First-principles data

Crystal; lab value; Method; Calculated band gap [eV]
c-Zr3N4; band gap 1.6 eV (cubic (c-Zr3N4)); r²SCAN-L; 0.90